DFT results

| formula | symmetry | theory | formation energy [eV per atom] |
|---|---|---|---|
| Al3 C2 Ga5 O8 | P1 | vdW-DF2 | -1.9 |
| Cd1 Pb2 S2 Se1 | P3m1 | PET-MAD-S 1.6 (machine-learned potential) | -0.7 |